Relaxed structures from a DFT study of a free-standing 1.43 nm thick (110) film of ScAl (Pm-3m); 6 atomic layers

They can include metastable forms, forms that only their symmetry keeps from distorting, and reference structures, such as a clean host or a free molecule. Many lattices were held, and may come from another functional.

A film (6 Al and 6 Sc atoms), relaxed in PBEsol:
12
Lattice="3.3735 0 0 0 4.7708 0 0 0 26.9" pbc="T T F"
Sc 1.687 2.385 7.339
Al 0 0 7.625
Al 0 2.385 9.707
Sc 1.687 0 10.018
Sc 1.687 2.385 12.167
Al 0 0 12.393
Al 0 2.385 14.507
Sc 1.687 0 14.733
Sc 1.687 2.385 16.882
Al 0 0 17.193
Al 0 2.385 19.275
Sc 1.687 0 19.561

A film (6 Al and 6 Sc atoms), relaxed in r2SCAN:
12
Lattice="3.3735 0 0 0 4.7708 0 0 0 26.9" pbc="T T F"
Sc 1.687 2.385 7.233
Al 0 0 7.572
Al 0 2.385 9.633
Sc 1.687 0 9.984
Sc 1.687 2.385 12.13
Al 0 0 12.405
Al 0 2.385 14.495
Sc 1.687 0 14.77
Sc 1.687 2.385 16.916
Al 0 0 17.267
Al 0 2.385 19.328
Sc 1.687 0 19.667
